DFT results

Q: What does HISS give for one N atom replacing one O atom in a-InGaZnO4 cooled at a rate of 270 K ps⁻¹ (at an O site originally bonded to Zn at 1.93 Å, In at 2.06 Å, In at 2.13 Å) (remark: a learned potential made the glass; not checked against measurements, and a related check on crystals missed; a single hole may be bound too weakly; one site in one model)?
A: The transition level below conduction band (0/-1) is 0.04 eV and the transition level above valence band (0/-1) is 3.32 eV.